Simulation summary

[r2SCAN+rVV10] isolated slab with 4 metal-atom layers built from bulk ferroelectric Pca21 HfO2 in the (001) orientation, 1 by 2 cell, polar axis c, positive face gains and negative face loses 1 O²⁻ per 52 Å² cell, face names follow the film's polarization when cut (remark: not checked against measurements; the film left that phase as it relaxed, and what it became depends on the search): half the slab's total excess 2D stress along the 5.01 Å lattice vector (tensile positive) = -1.80 N/m, half the slab's total excess 2D stress perpendicular to the 5.01 Å lattice vector (tensile positive) = 2.39 N/m, unsigned excess shear stress τ per film face along the cell's 5.01 Å side = 0.79 N/m